DFT results

Crystal; Symmetry; Method; Partial DOS of Ac 6d states at E_F per eV and Ac atom; Partial DOS of Ac 5f states at E_F per eV and Ac atom; Partial DOS of Zr 4d states at E_F per eV and Zr atom; Partial DOS of As 4s states at E_F per eV and As atom; Partial DOS of As 4p states at E_F per eV and As atom; Partial DOS of O 2p states at E_F per eV and O atom
AcZrAsO2; Cmcm, no. 63; r²SCAN; 0.001; 0.001; 0.010; 0.00; 0.033; 0.001